Computed values

InGa2O3N (Ima2) was studied in DFT-HSE06, where its average volume per atom equals 11.3 Å³/atom.
Within DFT-r2SCAN, Ca15Rh(O2)16 (C2) is found to have an average volume per atom of 12.4 Å³/atom.
Within DFT-r2SCAN, KCuHfSe₃ (potassium copper hafnium selenide) (Cmcm, no. 63) is found to have an average volume per atom of 24.0 Å³/atom.
ScZrCo₂Si₂ (scandium zirconium cobalt silicide) (P6̄2m, no. 189) was studied in DFT-r2SCAN, where its average volume per atom equals 15.0 Å³/atom.
Within DFT-r2SCAN, Hf₁₅Pb₆C₁₀ (hafnium lead carbide) (C2/m, no. 12) is found to have an average volume per atom of 16.8 Å³/atom.
Hf₃CuO (hafnium copper oxide) (Cmcm, no. 63) was studied in DFT-r2SCAN, where its average volume per atom equals 15.8 Å³/atom.
Within DFT-r2SCAN, LiMg₂AlS₄ (lithium magnesium aluminum sulfide) (Pmn2₁, no. 31) is found to have an average volume per atom of 21.3 Å³/atom.
Within DFT-HSE06, KNb₃Mo₂O₁₄ (potassium niobium molybdenum oxide) (R3̄m, no. 166) is found to have an average volume per atom of 17.3 Å³/atom.
Within DFT-r2SCAN, CsRuIr₂As₃ (cesium ruthenium iridium arsenide) (C2, no. 5) is found to have an average volume per atom of 26.3 Å³/atom.
bismuth oxytelluride (I4/mmm, no. 139) was studied in DFT-HSE06, where its average volume per atom equals 20.1 Å³/atom.
intermetallic HfTiW₄ (F4̄3m, no. 216) was studied in DFT-r2SCAN, where its average volume per atom equals 17.7 Å³/atom.
Within DFT-r2SCAN, La₆N₅F (P3₁12, no. 151) is found to have an average volume per atom of 18.4 Å³/atom.
Within DFT-r2SCAN, MgZn₂O₃ (magnesium zinc oxide) (P2₁/c, no. 14) is found to have an average volume per atom of 12.4 Å³/atom.
Within r²SCAN+rVV10, NaCaHO (P4/nmm, no. 129) is found to have an average volume per atom of 13.6 Å³/atom.
Within r²SCAN+U, Ca₆VO₈ (calcium vanadium oxide) (Fm3̄m, no. 225) is found to have an average volume per atom of 13.8 Å³/atom.
Within DFT-r2SCAN, Na₂CaMn₂GeV₂O₁₂ (I4₁/acd, no. 142) is found to have an average volume per atom of 11.6 Å³/atom.